Relaxed structures from a DFT study of an O vacancy near the interface of SiO2 on the polar faces of 4H-SiC

They can include metastable forms and reference structures, such as a clean host or a free molecule. Learned potentials proposed many of the starting structures, and made any amorphous part.

A reaction's end (C91H10O63Si120), relaxed in r2SCAN:
284
Lattice="11.0972 0 0 -0.4268 11.089 0 -0.8096 0.6209 25.9901" pbc="T T T"
C 4.058 4.63 0.502
C 3.157 7.625 0.634
C 7.958 1.027 0.725
C 4.925 1.634 0.655
C 0.964 5.303 0.741
C 6.135 6.853 0.749
C 8.273 8.985 0.654
C 10.85 0.124 0.783
C 1.879 2.383 0.764
C 10.002 3.057 0.794
C 7.024 3.885 0.781
C 9.166 6.071 0.803
C 0.179 8.289 0.794
C 5.295 9.808 0.769
C 2.312 10.564 0.758
Si 3.62 2.899 1.234
Si 2.753 5.851 1.169
Si 7.039 10.293 1.226
Si 6.593 2.167 1.345
Si 5.727 5.128 1.302
Si 4.868 8.078 1.341
Si 1.888 8.821 1.342
Si 1.455 0.663 1.389
Si 0.598 3.576 1.389
Si 8.725 4.319 1.387
Si -0.237 6.589 1.431
Si 7.832 7.317 1.363
Si 9.965 9.494 1.351
Si 4.031 11.038 1.358
Si 9.625 1.363 1.499
C 2.743 5.84 3.126
C 6.59 2.145 3.233
C 3.613 2.895 3.165
C 5.72 5.102 3.205
C 7.87 7.314 3.244
C 4.866 8.073 3.226
C 1.895 8.804 3.231
C 9.99 9.516 3.246
C 7.032 10.3 3.169
C 4.029 11.031 3.239
C 1.464 0.667 3.266
C 9.593 1.387 3.332
C 0.611 3.607 3.265
C 8.728 4.358 3.261
C -0.233 6.571 3.284
Si 6.169 0.42 3.849
Si 5.303 3.38 3.844
Si 2.335 4.123 3.822
Si 4.442 6.337 3.825
Si 1.488 7.07 3.847
Si 6.583 8.568 3.833
Si 3.18 1.175 3.857
Si 0.203 1.893 3.921
Si 8.291 2.631 3.888
Si 10.436 4.843 3.89
Si 7.428 5.591 3.858
Si 9.572 7.804 3.887
Si 3.597 9.305 3.867
Si 0.607 10.023 3.875
Si 8.717 10.744 3.888
C 6.164 0.412 5.748
C 5.305 3.375 5.747
C 2.335 4.122 5.736
C 4.445 6.34 5.731
C 1.484 7.07 5.746
C 6.582 8.563 5.736
C 3.177 1.17 5.761
C 0.193 1.895 5.796
C 8.289 2.63 5.77
C 10.434 4.848 5.77
C 7.434 5.592 5.75
C 9.577 7.805 5.771
C 3.597 9.302 5.762
C 0.611 10.027 5.773
C 8.715 10.751 5.774
Si 1.474 0.665 6.402
Si 9.57 1.392 6.384
Si 6.578 2.133 6.377
Si 3.605 2.889 6.388
Si 0.631 3.627 6.382
Si 8.719 4.359 6.375
Si 5.721 5.107 6.362
Si 2.754 5.841 6.382
Si -0.225 6.577 6.372
Si 7.856 7.325 6.363
Si 4.876 8.065 6.371
Si 1.897 8.796 6.389
Si 10.001 9.53 6.398
Si 7.008 10.274 6.394
Si 4.03 11.023 6.389
C 5.718 5.11 8.248
C 7.853 7.331 8.241
C 1.47 0.669 8.294
C 9.568 1.39 8.259
C 6.573 2.125 8.262
C 3.605 2.885 8.289
C 0.635 3.627 8.262
C 8.722 4.356 8.253
C 2.75 5.841 8.283
C -0.221 6.581 8.25
C 4.878 8.063 8.268
C 1.897 8.796 8.281
C 10.002 9.535 8.284
C 7.006 10.279 8.288
C 4.027 11.02 8.288
Si 6.984 3.857 8.842
Si 9.153 6.113 8.832
Si 7.865 0.916 8.918
Si 4.874 1.651 8.941
Si 1.901 2.4 8.927
Si 10.03 3.105 8.854
Si 4.024 4.608 8.921
Si 1.044 5.346 8.914
Si 6.155 6.83 8.892
Si 3.179 7.565 8.919
Si 0.188 8.3 8.904
Si 8.287 9.045 8.906
Si 5.3 9.783 8.924
Si 2.323 10.522 8.917
Si -0.673 11.265 8.911
C 10.041 3.095 10.718
C 6.975 3.848 10.695
C 9.152 6.119 10.683
C 7.868 0.922 10.831
C 1.898 2.409 10.836
C 4.028 4.609 10.831
C 1.041 5.343 10.826
C 6.156 6.829 10.791
C 3.183 7.567 10.827
C 0.183 8.295 10.797
C 8.286 9.044 10.803
C 5.3 9.783 10.83
C 2.317 10.524 10.808
C -0.678 11.274 10.805
C 4.87 1.65 10.873
Si 8.722 4.354 11.112
Si 1.462 0.674 11.416
Si 5.761 5.092 11.398
Si -0.268 6.561 11.405
Si 7.872 7.299 11.397
Si 1.886 8.799 11.425
Si 10.003 9.542 11.403
Si 7.01 10.278 11.446
Si 9.576 1.425 11.458
Si 6.596 2.163 11.457
Si 3.591 2.9 11.506
Si 0.594 3.621 11.463
Si 2.754 5.843 11.462
Si 4.891 8.059 11.469
Si 4.011 10.997 11.483
C 8.728 4.338 12.837
C 1.465 0.676 13.275
C 5.804 5.08 13.281
C -0.296 6.533 13.31
C 7.889 7.271 13.296
C 1.867 8.796 13.301
C 10.005 9.558 13.275
C 7.01 10.278 13.336
C 9.572 1.452 13.439
C 6.609 2.176 13.393
C 0.554 3.625 13.419
C 2.772 5.858 13.371
C 4.908 8.054 13.414
C 4.008 10.98 13.408
C 3.572 2.919 13.472
Si 7.625 5.438 13.812
Si 8.344 2.878 13.894
Si 10.184 4.793 13.864
Si 4.542 6.298 13.933
Si 1.409 7.072 13.907
Si 9.585 7.814 13.859
Si 0.606 10.043 13.893
Si 8.718 10.778 13.938
Si 6.159 0.426 13.969
Si 3.152 1.145 13.971
Si 0.212 1.874 14
Si 5.337 3.412 13.973
Si 6.65 8.526 13.973
Si 3.546 9.215 14.037
Si 2.236 4.193 14.051
C 8.708 4.406 15.163
H 1.248 7.148 15.354
O 9.526 7.949 15.493
O 0.656 10.209 15.543
O 6.051 0.426 15.587
O 2.943 1.024 15.605
O 5.501 3.625 15.608
O 4.775 6.165 15.566
O 6.974 8.567 15.61
O 8.723 10.524 15.575
O 0.411 1.659 15.665
O 1.983 4.473 15.671
O 3.317 8.94 15.657
Si 8.474 9.012 16.137
Si 1.513 0.545 16.224
H 8.688 4.446 16.249
Si 5.173 4.914 16.531
Si 6.202 0.75 17.145
H 10.379 1.733 17.108
Si 2.385 5.126 17.107
O 2.427 6.742 17.106
Si 3.066 8.237 17.111
O 7.433 1.779 17.324
O 3.868 4.567 17.424
O 4.864 1.477 17.72
O 6.262 5.288 17.663
O 8.74 8.961 17.708
O 4.526 8.171 17.792
O 1.192 11.502 17.828
O 6.049 10.411 17.879
O 9.997 1.519 17.971
O 2.076 9.101 18.06
O 1.483 4.576 18.334
Si 8.586 2.145 18.395
O 8.703 3.768 18.527
Si 5.555 9.065 18.641
O 8.935 6.473 18.701
Si 8.369 7.978 18.928
Si 1.467 10.322 18.927
O 6.76 8.063 19.05
Si 4.541 2.222 19.127
O 2.975 2.594 19.277
Si 5.865 5.045 19.257
O 5.47 3.491 19.416
Si 8.685 5.069 19.49
Si 1.866 3.696 19.656
H 4.818 5.943 19.734
O 0.065 9.987 19.659
O 8.136 1.451 19.788
O 4.829 9.541 19.991
O 7.21 5.24 20.145
O 2.485 10.682 20.15
O 4.973 1.155 20.25
O 0.509 2.994 20.203
O 9.026 8.575 20.27
O 9.776 4.861 20.659
Si 4.035 10.773 20.651
Si 10.069 9.69 20.796
O 2.427 4.643 20.877
Si 8.639 1.161 21.291
Si -0.53 3.595 21.307
O 9.227 10.973 21.302
O 9.51 2.462 21.74
O 1.054 6.692 21.757
O -0.346 8.993 22.11
O 7.319 0.916 22.216
Si 1.662 5.236 22.185
O 4.444 10.703 22.207
O 0.403 4.222 22.499
Si 0.202 7.617 22.767
H 8.82 8.797 22.907
H 7.664 7.724 23.032
O 7.883 8.658 23.14
Si 5.594 11.473 23.068
O 9.953 6.778 23.202
O 2.56 5.489 23.503
O 5.244 1.5 23.917
O 1.133 7.917 24.048
O 8.796 4.481 24.114
O 4.172 3.704 24.233
O 6.106 10.446 24.181
O 9.808 2.096 24.343
O 5.111 6.034 24.346
O 3.92 8.173 24.291
O 2.354 10.117 24.33
O -0.017 11.265 24.345
O 2.628 1.595 24.367
O 8.638 10.505 24.404
Si 9.572 5.876 24.494
Si 3.728 5.192 24.609
Si 7.297 9.494 24.715
Si 4.085 2.207 24.768
Si 5.392 7.609 24.846
Si 2.44 8.565 24.777
Si 1.488 11.334 24.906
Si 9.62 11.677 24.918
Si 8.792 3.136 25.061
O 7.458 2.131 25.319
O -0.117 5.688 25.296
O 8.5 6.804 25.321
H 0.986 3.012 25.659
H 6.243 4.504 25.676
H -0.64 8.867 25.689
H 4.443 10.427 25.666

A reaction's end (C91H10O63Si120), relaxed in r2SCAN:
284
Lattice="11.0972 0 0 -0.4268 11.089 0 -0.8096 0.6209 25.9901" pbc="T T T"
C 4.072 4.61 0.507
C 6.176 6.879 0.616
C 3.184 7.625 0.625
C 8.353 9.089 0.586
C 8.018 1.084 0.702
C 4.962 1.641 0.676
C 0.986 5.324 0.719
C 5.346 9.833 0.748
C 10.921 0.198 0.811
C 1.924 2.41 0.787
C 10.028 3.132 0.828
C 7.063 3.914 0.769
C 9.196 6.102 0.785
C 0.216 8.329 0.78
C 2.356 10.573 0.773
Si 2.773 5.851 1.162
Si 7.087 10.35 1.206
Si 6.635 2.196 1.338
Si 3.657 2.902 1.264
Si 5.759 5.145 1.261
Si 7.879 7.378 1.258
Si 4.906 8.099 1.289
Si 1.925 8.833 1.345
Si 10.033 9.558 1.347
Si 1.518 0.696 1.419
Si 0.634 3.611 1.401
Si 8.75 4.366 1.411
Si -0.206 6.622 1.404
Si 4.075 11.048 1.369
Si 9.669 1.424 1.506
C 2.77 5.855 3.117
C 7.069 10.336 3.147
C 6.627 2.173 3.226
C 3.65 2.912 3.181
C 5.75 5.136 3.17
C 7.896 7.357 3.169
C 4.903 8.089 3.183
C 1.928 8.821 3.229
C 10.028 9.553 3.235
C 4.067 11.047 3.243
C 1.51 0.692 3.285
C 9.627 1.423 3.336
C 0.646 3.634 3.273
C 8.752 4.391 3.272
C -0.206 6.597 3.262
Si 6.205 0.446 3.844
Si 5.341 3.409 3.835
Si 2.368 4.142 3.829
Si 7.455 5.634 3.83
Si 4.47 6.361 3.804
Si 1.515 7.088 3.839
Si 6.616 8.598 3.799
Si 3.222 1.194 3.872
Si 0.239 1.919 3.928
Si 8.322 2.662 3.893
Si 10.466 4.872 3.887
Si 9.598 7.834 3.856
Si 3.634 9.319 3.855
Si 0.645 10.046 3.878
Si 8.752 10.777 3.88
C 6.194 0.434 5.741
C 5.337 3.401 5.737
C 2.364 4.141 5.737
C 7.458 5.625 5.728
C 4.471 6.361 5.713
C 1.509 7.088 5.736
C 9.6 7.828 5.746
C 6.609 8.586 5.71
C 3.211 1.188 5.768
C 0.222 1.916 5.798
C 8.316 2.654 5.769
C 10.461 4.871 5.765
C 3.628 9.318 5.75
C 0.64 10.046 5.771
C 8.743 10.774 5.765
Si 7.881 7.351 6.349
Si 1.502 0.685 6.404
Si 9.596 1.414 6.383
Si 6.606 2.155 6.373
Si 3.636 2.91 6.387
Si 0.657 3.648 6.382
Si 8.742 4.386 6.365
Si 5.748 5.133 6.352
Si 2.78 5.862 6.376
Si -0.202 6.599 6.363
Si 4.905 8.083 6.359
Si 1.926 8.812 6.383
Si 10.026 9.549 6.388
Si 7.035 10.294 6.384
Si 4.061 11.039 6.387
C 8.741 4.376 8.243
C 5.74 5.128 8.237
C -0.202 6.6 8.24
C 7.875 7.35 8.229
C 1.493 0.685 8.292
C 9.589 1.407 8.255
C 6.594 2.142 8.257
C 3.628 2.902 8.285
C 0.656 3.645 8.259
C 2.773 5.859 8.275
C 4.902 8.079 8.258
C 1.921 8.812 8.274
C 10.023 9.551 8.275
C 7.028 10.294 8.279
C 4.051 11.034 8.284
Si 10.049 3.123 8.85
Si 7.003 3.874 8.837
Si 9.173 6.131 8.825
Si 7.885 0.932 8.914
Si 4.895 1.666 8.94
Si 1.922 2.417 8.924
Si 4.046 4.625 8.917
Si 1.064 5.364 8.908
Si 6.177 6.847 8.886
Si 3.202 7.581 8.913
Si 0.209 8.317 8.899
Si 8.308 9.061 8.9
Si 5.323 9.797 8.92
Si 2.345 10.537 8.914
Si -0.653 11.281 8.907
C 10.054 3.107 10.711
C 6.989 3.86 10.689
C 9.167 6.131 10.675
C 7.883 0.933 10.826
C 1.913 2.421 10.83
C 4.044 4.622 10.826
C 1.057 5.356 10.819
C 6.172 6.841 10.785
C 3.199 7.579 10.821
C 0.199 8.308 10.79
C 8.301 9.057 10.796
C 5.316 9.794 10.827
C 2.333 10.535 10.803
C -0.663 11.285 10.799
C 4.886 1.661 10.87
Si 8.736 4.366 11.108
Si 1.477 0.686 11.411
Si 5.776 5.104 11.396
Si -0.253 6.573 11.4
Si 7.887 7.31 11.392
Si 1.902 8.81 11.421
Si 10.017 9.554 11.4
Si 7.026 10.289 11.445
Si 9.59 1.435 11.456
Si 6.61 2.174 11.457
Si 3.605 2.912 11.503
Si 0.607 3.633 11.456
Si 2.768 5.855 11.458
Si 4.906 8.07 11.468
Si 4.026 11.007 11.483
C 8.737 4.346 12.833
C 1.475 0.685 13.268
C 5.814 5.088 13.28
C -0.286 6.542 13.303
C 7.901 7.278 13.29
C 1.878 8.803 13.295
C 10.015 9.565 13.271
C 7.02 10.285 13.336
C 9.581 1.457 13.437
C 6.619 2.182 13.393
C 0.562 3.632 13.407
C 2.78 5.865 13.366
C 4.917 8.059 13.413
C 4.017 10.985 13.407
C 3.581 2.927 13.468
Si 7.636 5.446 13.81
Si 8.355 2.886 13.892
Si 10.195 4.8 13.859
Si 4.549 6.303 13.935
Si 1.419 7.081 13.902
Si 9.595 7.822 13.857
Si 0.616 10.051 13.887
Si 8.727 10.78 13.945
Si 6.166 0.43 13.973
Si 3.16 1.153 13.969
Si 0.222 1.881 13.995
Si 5.345 3.418 13.971
Si 2.239 4.2 14.047
Si 6.659 8.531 13.97
Si 3.553 9.218 14.043
C 8.72 4.414 15.159
H 1.255 7.159 15.348
O 9.533 7.949 15.49
O 0.663 10.216 15.533
O 6.043 0.419 15.589
O 2.945 1.032 15.601
O 5.498 3.623 15.605
O 4.765 6.158 15.567
O 6.977 8.561 15.604
O 8.728 10.514 15.58
O 0.416 1.666 15.657
O 1.959 4.477 15.662
O 3.315 8.925 15.66
Si 8.474 9.001 16.146
Si 1.515 0.55 16.223
H 8.701 4.454 16.246
Si 5.149 4.904 16.534
H 10.35 1.732 17.096
Si 2.355 5.111 17.11
O 2.404 6.727 17.11
Si 3.039 8.226 17.117
Si 6.174 0.723 17.156
O 7.4 1.753 17.344
O 3.837 4.543 17.409
O 4.83 1.434 17.733
O 6.224 5.271 17.677
O 8.718 8.922 17.717
O 4.489 8.158 17.816
O 1.185 11.498 17.823
O 6.023 10.381 17.88
O 9.971 1.502 17.955
O 2.03 9.088 18.046
O 1.448 4.55 18.332
Si 8.564 2.12 18.403
O 8.663 3.743 18.519
O 8.889 6.433 18.715
Si 5.53 9.046 18.661
Si 8.345 7.946 18.949
Si 1.411 10.303 18.923
Si 4.485 2.186 19.133
O 6.734 8.047 19.064
O 2.915 2.552 19.257
Si 5.811 5.014 19.266
O 5.406 3.461 19.413
Si 8.628 5.031 19.501
O -0.01 9.999 19.616
Si 1.804 3.648 19.651
H 4.763 5.913 19.738
O 8.138 1.431 19.804
O 4.807 9.536 20.009
O 0.44 2.951 20.193
O 7.154 5.194 20.153
O 2.433 10.634 20.156
O 4.899 1.133 20.276
O 9.022 8.52 20.284
O 9.7 4.787 20.678
Si 3.977 10.744 20.667
Si 10.052 9.642 20.81
O 2.376 4.567 20.887
Si 8.608 1.091 21.31
Si -0.598 3.528 21.319
O 9.194 10.915 21.316
O 9.475 2.382 21.814
O 1.075 6.646 21.777
O -0.201 8.981 22.026
O 7.247 0.834 22.179
Si 1.6 5.163 22.187
O 4.367 10.669 22.236
O 0.338 4.166 22.496
Si 0.183 7.599 22.737
Si 5.584 11.345 23.076
O 9.969 6.719 23.152
O 2.452 5.342 23.55
O 8.415 8.808 23.841
H 6.328 7.861 23.942
O 5.321 1.333 24.06
O 8.772 4.494 24.06
O 1.058 7.878 24.076
O 6.16 10.219 24.095
O 4.163 3.583 24.195
H 8.301 7.907 24.165
O 3.804 8.047 24.194
O 4.996 5.852 24.309
O 2.346 10.063 24.335
O 8.516 11.218 24.317
O 2.681 1.531 24.371
Si 9.603 5.846 24.444
O 0.012 11.282 24.364
O 10.117 2.405 24.497
Si 3.632 5.03 24.612
Si 5.201 7.4 24.723
Si 7.64 9.925 24.695
Si 4.134 2.118 24.797
Si 2.373 8.511 24.764
Si 1.522 11.299 24.921
Si 10.198 0.863 24.956
Si 8.861 3.241 25.09
O 7.546 2.22 25.309
O -0.105 5.661 25.287
O 8.488 6.686 25.31
H 4.487 10.458 25.645
H 1.037 3.037 25.683
H 6.302 4.521 25.666
H -0.61 8.912 25.673

A reaction's end (C91H10O63Si120), relaxed in HSE06:
284
Lattice="11.0972 0 0 -0.4268 11.089 0 -0.8096 0.6209 25.9901" pbc="T T T"
C 4.075 4.637 0.505
C 3.18 7.629 0.632
C 7.962 1.042 0.749
C 4.935 1.636 0.666
C 0.971 5.304 0.739
C 6.171 6.869 0.722
C 8.269 9.021 0.744
C 10.848 0.107 0.783
C 1.89 2.383 0.771
C 10.017 3.046 0.8
C 7.037 3.889 0.793
C 9.179 6.072 0.807
C 0.186 8.29 0.815
C 5.309 9.822 0.791
C 2.319 10.565 0.766
Si 3.633 2.904 1.24
Si 2.763 5.855 1.168
Si 5.747 5.141 1.296
Si 4.891 8.084 1.337
Si 1.901 8.82 1.347
Si 7.037 10.321 1.289
Si 1.458 0.661 1.389
Si 6.599 2.176 1.367
Si 0.61 3.578 1.395
Si 8.74 4.319 1.397
Si -0.225 6.587 1.444
Si 7.85 7.319 1.389
Si 9.978 9.495 1.393
Si 4.036 11.044 1.371
Si 9.634 1.359 1.512
C 2.754 5.843 3.125
C 6.596 2.151 3.249
C 3.623 2.901 3.168
C 5.732 5.112 3.203
C 4.881 8.075 3.225
C 1.908 8.806 3.236
C 7.035 10.313 3.206
C 4.036 11.037 3.249
C 1.47 0.668 3.268
C 9.604 1.387 3.344
C 0.622 3.609 3.271
C 8.739 4.357 3.27
C -0.224 6.572 3.296
C 7.88 7.316 3.263
C 10.002 9.52 3.274
Si 5.312 3.389 3.847
Si 2.345 4.128 3.823
Si 4.452 6.342 3.824
Si 1.5 7.072 3.85
Si 6.593 8.572 3.846
Si 6.172 0.429 3.869
Si 3.187 1.18 3.859
Si 0.213 1.895 3.926
Si 8.301 2.633 3.896
Si 10.447 4.844 3.897
Si 7.439 5.592 3.865
Si 9.584 7.804 3.902
Si 3.61 9.307 3.869
Si 0.622 10.026 3.885
Si 8.728 10.749 3.908
C 5.314 3.381 5.748
C 2.346 4.126 5.735
C 4.456 6.344 5.73
C 1.496 7.073 5.747
C 6.591 8.566 5.744
C 6.171 0.417 5.76
C 3.186 1.174 5.762
C 0.204 1.897 5.799
C 8.299 2.632 5.775
C 10.445 4.849 5.774
C 7.444 5.593 5.754
C 9.588 7.807 5.78
C 3.609 9.304 5.763
C 0.625 10.029 5.779
C 8.726 10.754 5.786
Si 1.485 0.668 6.404
Si 9.581 1.395 6.387
Si 6.587 2.138 6.379
Si 3.615 2.893 6.387
Si 0.643 3.629 6.381
Si 8.73 4.36 6.376
Si 5.73 5.111 6.362
Si 2.765 5.844 6.381
Si -0.212 6.578 6.373
Si 7.866 7.327 6.365
Si 4.886 8.067 6.372
Si 1.91 8.798 6.389
Si 10.014 9.532 6.402
Si 7.016 10.278 6.399
Si 4.038 11.027 6.391
C 5.727 5.113 8.245
C -0.208 6.582 8.248
C 7.864 7.334 8.24
C 1.482 0.671 8.293
C 9.579 1.392 8.259
C 6.583 2.128 8.261
C 3.616 2.887 8.286
C 0.648 3.629 8.259
C 8.734 4.358 8.253
C 2.762 5.843 8.28
C 4.888 8.065 8.267
C 1.909 8.798 8.28
C 10.014 9.537 8.285
C 7.016 10.281 8.29
C 4.036 11.022 8.288
Si 10.043 3.107 8.848
Si 6.993 3.859 8.835
Si 9.165 6.117 8.824
Si 7.876 0.92 8.915
Si 4.884 1.653 8.939
Si 1.912 2.402 8.923
Si 4.035 4.609 8.916
Si 1.056 5.347 8.91
Si 6.166 6.833 8.888
Si 3.191 7.567 8.915
Si 0.201 8.302 8.9
Si 8.298 9.047 8.903
Si 5.31 9.785 8.921
Si 2.334 10.524 8.915
Si -0.662 11.268 8.907
C 10.055 3.094 10.708
C 6.984 3.849 10.684
C 9.164 6.122 10.672
C 7.879 0.924 10.824
C 1.91 2.411 10.828
C 4.039 4.61 10.822
C 1.054 5.343 10.818
C 6.167 6.831 10.784
C 3.194 7.568 10.82
C 0.195 8.296 10.79
C 8.296 9.046 10.796
C 5.31 9.785 10.825
C 2.329 10.525 10.803
C -0.667 11.275 10.798
C 4.881 1.651 10.867
Si 8.734 4.355 11.089
Si 1.473 0.676 11.404
Si 6.607 2.165 11.448
Si 5.773 5.094 11.385
Si -0.256 6.561 11.394
Si 7.883 7.3 11.385
Si 1.898 8.8 11.415
Si 10.015 9.543 11.392
Si 7.021 10.281 11.437
Si 9.588 1.426 11.45
Si 3.602 2.902 11.497
Si 0.605 3.622 11.454
Si 2.766 5.844 11.451
Si 4.902 8.061 11.461
Si 4.023 10.999 11.479
C 8.74 4.338 12.812
C 1.476 0.678 13.261
C 5.819 5.082 13.266
C -0.284 6.531 13.294
C 7.902 7.269 13.28
C 1.879 8.796 13.29
C 10.016 9.557 13.26
C 7.021 10.28 13.325
C 9.582 1.452 13.426
C 6.622 2.178 13.379
C 0.564 3.626 13.406
C 2.785 5.858 13.356
C 4.92 8.055 13.403
C 4.021 10.981 13.403
C 3.583 2.922 13.459
Si 10.194 4.792 13.84
Si 7.64 5.436 13.787
Si 9.597 7.813 13.84
Si 8.357 2.881 13.869
Si 4.556 6.298 13.917
Si 1.422 7.071 13.889
Si 0.617 10.045 13.877
Si 8.73 10.774 13.924
Si 6.172 0.43 13.962
Si 3.16 1.147 13.958
Si 0.223 1.874 13.986
Si 5.35 3.415 13.955
Si 2.247 4.196 14.037
Si 6.665 8.526 13.955
Si 3.555 9.215 14.029
C 8.721 4.405 15.129
H 1.261 7.142 15.337
O 4.793 6.163 15.548
O 9.54 7.941 15.472
O 0.666 10.213 15.521
O 6.077 0.445 15.581
O 2.946 1.028 15.588
O 0.419 1.658 15.647
O 5.514 3.63 15.587
O 6.991 8.562 15.588
O 3.324 8.939 15.648
O 8.737 10.511 15.556
O 1.994 4.48 15.655
Si 8.489 9 16.117
Si 1.519 0.544 16.207
H 8.704 4.446 16.214
Si 5.182 4.914 16.511
Si 6.205 0.767 17.141
H 10.381 1.786 17.089
Si 2.397 5.132 17.088
O 2.438 6.746 17.083
Si 3.058 8.245 17.102
O 7.443 1.775 17.347
O 3.878 4.572 17.402
O 4.871 1.504 17.706
O 6.264 5.277 17.653
O 8.744 8.943 17.686
O 4.51 8.194 17.802
O 1.206 11.493 17.808
O 6.017 10.428 17.884
O 10.014 1.581 17.957
O 2.052 9.09 18.048
O 1.505 4.592 18.324
Si 8.596 2.159 18.41
O 8.673 3.783 18.556
Si 5.557 9.075 18.637
O 8.929 6.482 18.734
Si 8.382 7.996 18.936
Si 1.455 10.317 18.92
O 6.767 8.084 19.04
Si 4.536 2.227 19.118
Si 5.855 5.04 19.239
O 2.976 2.604 19.275
O 5.465 3.491 19.424
Si 8.67 5.081 19.52
Si 1.876 3.717 19.65
H 4.805 5.942 19.706
O 0.055 10.026 19.658
O 8.179 1.443 19.799
O 4.857 9.521 20.021
O 2.506 10.656 20.126
O 4.969 1.146 20.226
O 0.512 3.031 20.186
O 7.182 5.263 20.153
O 9.036 8.606 20.263
Si 4.043 10.77 20.645
O 9.754 4.858 20.688
Si 10.09 9.687 20.829
O 2.444 4.651 20.873
Si 8.673 1.157 21.305
Si -0.517 3.605 21.311
O 9.251 10.972 21.34
O 9.541 2.46 21.744
H 5.582 8.277 21.697
O 1.067 6.677 21.78
H 6.393 6.986 21.873
O -0.224 8.996 22.065
O 7.339 0.931 22.22
Si 1.684 5.232 22.191
O 4.485 10.703 22.195
O 6.128 7.792 22.325
O 0.433 4.209 22.497
Si 0.217 7.627 22.778
Si 5.62 11.484 23.07
O 9.976 6.802 23.231
O 2.602 5.473 23.499
O 5.237 1.492 23.91
O 1.192 7.915 24.04
O 8.834 4.46 24.133
O 6.144 10.471 24.194
O 9.725 1.996 24.333
O 4.214 3.708 24.256
O 3.985 8.233 24.297
O 2.375 10.133 24.342
O 2.63 1.605 24.385
O 5.14 6.049 24.357
O 8.668 10.324 24.405
O -0.017 11.245 24.359
Si 9.565 5.893 24.497
Si 3.76 5.196 24.616
Si 4.094 2.207 24.777
Si 5.446 7.623 24.793
Si 2.48 8.579 24.773
Si 7.263 9.517 24.867
Si 1.491 11.337 24.914
Si 9.597 11.587 24.911
Si 8.794 3.108 25.07
O -0.131 5.708 25.321
O 8.478 6.78 25.344
O 7.437 2.138 25.361
H 0.998 3.012 25.667
H 6.259 4.496 25.689
H -0.65 8.87 25.711
H 4.473 10.455 25.689
